## Ni3CdN in Pm-3m, #221, +2% biaxial strain in the (001) plane
PBEsol results
density of states within about 0.2 eV of the Fermi level: 0.669 states/eV per atom
Drude plasma energy (mean over directions): 3.330 eV
Drude plasma energy (in the basal plane): 3.261 eV
Drude plasma energy (along c): 3.464 eV
resistivity times mean free path, ρλ (mean over directions): 13.93 10⁻¹⁶ Ω m²
resistivity times mean free path, ρλ (in the basal plane): 14.90 10⁻¹⁶ Ω m²

## ReC2 in P63/mmc, #194
vdW-DF-C09 results
density of states within about 0.2 eV of the Fermi level: 0.383 states/eV per atom